Within PET-MAD-S 1.6 (machine-learned potential), tetragonal Zn2CdS2Se (1 0 0) (space group I-4m2, no. 119) (7.9 Å thick layer) is found to have a surface formation energy of 0.45 J/m².